Calculated properties

N1 Pa1 Sn1 (space group P4/nmm); DFT (r2SCAN); unsigned on-site spin magnetic moment (Pa, w/ SOC) 0.33 μ_B; total spin magnetic moment with spin-orbit coupling 0.66 μB per formula unit
Nb1 O6 Ta2 (space group P4$_2$/mnm); DFT (r2SCAN); magnitude of e²qQ/h at the Nb site 86.7 MHz; max. NQR freq. (Nb) 13.8 MHz